First-principles data

r2SCAN gives Ti3FeIr2Ga2Al [#38] a shear modulus of 85.6 GPa, a Young's modulus of 221 GPa, a Poisson ratio of 0.29, a density of 9.41 g/cm³, a hydrostatic bulk modulus of 175 GPa and a universal anisotropy index of 0.06.

r2SCAN predicts that AgZr4S8 [F-43m] has a states at the Fermi level per eV per atom of its element (Ag 4d) of 0.016, a states at the Fermi level per eV per atom of its element (Zr 4d) of 0.81 and a states at the Fermi level per eV per atom of its element (S 3p) of 0.066.

r2SCAN predicts that CrNi8Ir2 [C2/m] has a plasma frequency of 3.32 eV, a rms Fermi velocity of 2.10 ×10⁵ m/s, a resistivity times mean free path of 10.8 ×10⁻¹⁶ Ω m², a lowest plasma frequency of 2.83 eV, a highest plasma frequency of 3.84 eV and a resistivity times mean free path along best axis of 8.47 ×10⁻¹⁶ Ω m².

r2SCAN predicts that Zr6AlSn intermetallic [#123] has a field gradient Vzz (Al) of -0.38 ×10²¹ V/m², a field gradient's asymmetry (Al) of 0.00, a quadrupole coupling size (Al) of 1.36 MHz, a highest NQR line (Al) of 0.409 MHz, a field gradient Vzz (Sn) of -1.21 ×10²¹ V/m² and a field gradient's asymmetry (Sn) of 0.00.

r2SCAN+U gives Co2CrTi3(PO4)6 [#146] an electron effective mass of 33.00 m_e.

r2SCAN predicts that Y6BSe3S2 [#12] has a permittivity at 633 nm (ε1) of 0.63 and a permittivity at 633 nm (ε2) of 6.0.

r2SCAN+rVV10 gives C8H9NO9Zn [#2] an electrons per atom (filled shells, C 2p) of 2.5, a band centre from the valence band top (filled shells, C 2p) of -4.63 eV, an electrons per atom (filled shells, O 2p) of 4.8 and a band centre from the valence band top (filled shells, O 2p) of -3.39 eV.

r2SCAN+rVV10 predicts that Fr2CoSe2 (francium cobalt selenide) [#72] has a calculated band gap of 1.5 eV.

r2SCAN gives YMgPt2 intermetallic [#123] a field gradient Vzz (Y) of 0.34 ×10²¹ V/m², a field gradient's asymmetry (Y) of 0.00, a field gradient Vzz (Mg) of 0.12 ×10²¹ V/m², a field gradient's asymmetry (Mg) of 0.00, a quadrupole coupling size (Mg) of 0.589 MHz and a highest NQR line (Mg) of 0.177 MHz.

r2SCAN+rVV10 predicts that C26H20N4O18Tb2 [P-1] has an elastic constant (C11) of 37.4 GPa, an elastic constant (C12) of 15.1 GPa, an elastic constant (C13) of 20.3 GPa, an elastic constant (C22) of 67.2 GPa, an elastic constant (C23) of 15.5 GPa and an elastic constant (C33) of 27.5 GPa.

r2SCAN predicts that ScMg3Ag4 intermetallic [#123] has a mean Bader basin volume (Sc) of 11.8 Å³, a mean Bader basin volume (Mg) of 6.4 Å³ and a mean Bader basin volume (Ag) of 29.4 Å³.

r2SCAN gives Sc2FeAgC (scandium iron silver carbide) [#123] a plasma frequency of 3.05 eV, a rms Fermi velocity of 4.15 ×10⁵ m/s, a resistivity times mean free path of 23.3 ×10⁻¹⁶ Ω m², a lowest plasma frequency of 2.91 eV, a highest plasma frequency of 3.32 eV and a resistivity times mean free path along best axis of 20.6 ×10⁻¹⁶ Ω m².

r2SCAN gives YMg2Au [Cmcm] a reflectance (450 nm) of 70 %, a reflectance (550 nm) of 67 %, a reflectance (633 nm) of 68 % and a reflectance (650 nm) of 68 %.

r2SCAN predicts that CaMn3Ge2 (calcium manganese germanide) [#194] has a wavelength (dip in reflectance) of 410 nm and a reflectance (dip in reflectance) of 35 %.

r2SCAN gives LiRa2Fe2N3 [C2/c] a mean field temperature of 1590 K, a Curie Weiss temperature of -1440 K, a magnon bandwidth of 269 meV, a fastest magnon speed of 110 km/s and a slowest magnon speed of 13 km/s.

r2SCAN gives SrScSi4 (strontium scandium silicide) [#55] a unscreened plasma energy of free electrons of 2.95 eV, a least unscreened plasma energy over polarisations of 2.28 eV, a lowest plasmon of 14.85 eV, a plasmonic quality −ε1/ε2 at 633 nm of 0.33, a sunlight absorbed by an opaque piece of 39 % and a daylight through a 10 nm film of 31 %.

r2SCAN+rVV10 predicts that ordered MgI1.5Br0.5 [#12] has an electron mass (along b) of 0.38 m_e, an electron mass (at 5° from c) of 0.44 m_e and an electron mass (at 5° from the normal to the bc plane) of 0.63 m_e.

r2SCAN+U shifted to the HSE06 gap gives CsRb2UF8 (cesium rubidium uranium fluoride) [#119] a refractive index at long wavelengths of 1.50, an electronic permittivity of 2.26, a refractive index at 589 nm of 1.52, a birefringence at long wavelengths of 0.009, a birefringence at 589 nm of 0.010 and a Abbe number of 53.

r2SCAN gives La2Au2Sn intermetallic [#127] a colour CIELAB (L*) of 79, a colour CIELAB (a*) of 0.00, a colour CIELAB (b*) of 6 and a colour CIELAB (C*) of 6.

r2SCAN gives rhombohedral K2Sn2O3 [R-3m] a distance to the next valence band of 2.17 eV.

r2SCAN+rVV10 predicts that RbAmPo2 [#166] has a magnetic moment of 0.0 μB/atom.

r2SCAN gives Hf2RuB2 (hafnium ruthenium boride) [#127] a magnetic moment of 0.0 μB/atom.

r2SCAN gives Pd2InBi intermetallic [#57] a volume of 21 Å³/atom.

r2SCAN+rVV10 gives Hf(HPO3)2 [P-3] a mean Bader basin volume (Hf) of 9.8 Å³, a mean Bader basin volume (H) of 9.0 Å³, a mean Bader basin volume (P) of 3.6 Å³ and a mean Bader basin volume (O) of 16.5 Å³.

r2SCAN+rVV10 predicts that Y2SeI2 [#166] has a formation energy of -1.8 eV/atom.

r2SCAN predicts that Sr2PdGa7 intermetallic [#115] has a nearest neighbours (Ga–Ga) of 2.57 Å, a nearest neighbours (Pd–Ga) of 2.57 Å and a nearest neighbours (Sr–Ga) of 3.33 Å.

r2SCAN predicts that La3FeAlS7 (lanthanum iron aluminum sulfide) [#173] has a hole mass (in the ab plane) of 45 m_e and a hole mass (along c) of 1.6 m_e.

r2SCAN gives Mn4Se2S3 [#12] a nearest neighbours (Mn–S) of 2.50 Å and a nearest neighbours (Mn–Se) of 2.53 Å.

r2SCAN gives KV3O8 (potassium vanadium oxide) [#11] an electron mass (along b) of 1.9 m_e and an electron mass (along a) of 2.5 m_e.

r2SCAN gives Rh5IrPd2 intermetallic [#139] an electrons per atom (filled shells, Rh 4d) of 8.1, a band centre from the Fermi level (filled shells, Rh 4d) of -3.02 eV, an electrons per atom (filled shells, Ir 5d) of 7.7, a band centre from the Fermi level (filled shells, Ir 5d) of -3.82 eV, an electrons per atom (filled shells, Pd 4d) of 9.2 and a band centre from the Fermi level (filled shells, Pd 4d) of -3.11 eV.

r2SCAN+rVV10 predicts that Rb2TlCl3 (rubidium thallium chloride) [#71] has a bulk over shear modulus of 2.54, a longitudinal sound speed of 2.83 km/s, a transverse sound speed of 1.44 km/s, a mean sound speed of 1.61 km/s, a Debye temperature of 148 K and a minimum lattice thermal conductivity of 0.30 W/(m K).

r2SCAN predicts that Na3CrNp2N6 (sodium chromium neptunium nitride) [#12] has an electron density of states mass of 3.1 m_e, an effective density of conduction states at 300 K of 1.4e+20 per cm³, a distance to the next conduction band of its spin of 0.00 eV, a distance to the conduction bottom of the other spin of 0.57 eV, a hole mass of 1.3 m_e and a hole density of states mass of 1.9 m_e.